Simulation summary

DFT (PBE) predicts that Fe3NiSbAs7 (space group Pm) has a mean nearest-neighbour (NN) distance of antimony for a coordination number of 3 of 2.516 Å and a mean nearest-neighbour (NN) distance of arsenic for a coordination number of 3 of 2.393 Å.
DFT (PBEsol) gives a 2D form of Cd2SbPO6 (remark: doubtful) a mean nearest-neighbour (NN) distance of antimony for a coordination number of 3 of 1.916 Å.